Computed values

Sr(OH)₂·H₂O [Pmc2₁], electron carriers
functional: r²SCAN+SOC
Seebeck coefficient α for a doping density of 1e+18/cm³ at room temperature: -405 μV K⁻¹
Seebeck coefficient α for a doping density of 1e+19/cm³ at room temperature: -214 μV K⁻¹
Seebeck coefficient α for a doping density of 1e+20/cm³ at room temperature: -69 μV K⁻¹

monocalcium aluminate [P2₁/c], free holes
functional: HSE06+SOC
remark: The holes are so heavy that they may hop rather than move in bands, which the calculation assumes
Seebeck coefficient α for a doping density of 1e+18/cm³ at 900 K: 878 μV K⁻¹
Seebeck coefficient α for a doping density of 1e+19/cm³ at 900 K: 680 μV K⁻¹
Seebeck coefficient α for a doping density of 1e+20/cm³ at 900 K: 482 μV K⁻¹
Seebeck coefficient α for a doping density of 1e+21/cm³ at 900 K: 285 μV K⁻¹

Mg₆Sn₂Si [Immm], at 300 K
functional: r2SCAN meta-GGA
a-axis lattice thermal conductivity: 5.2 W/(m·K)
lattice thermal conductivity κ_l in the b direction: 4.8 W/(m·K)
c-axis phonon thermal conductivity k_ph: 4.5 W/(m·K)

SnP2Se3S3 [R3], at 600 K
functional: r²SCAN+rVV10
50% quantile of the κ_L-weighted phonon frequency distribution: 32 1/cm
90% quantile of the κ_L-weighted phonon frequency distribution: 60 1/cm